Simulation summary

[PBE] rhombohedral ordered In0.5Ga0.5AlO3 (space group R3, no. 146): ΔE_mix vs. R32 InAlO3 and R32 GaAlO3 = 4.721 meV atom⁻¹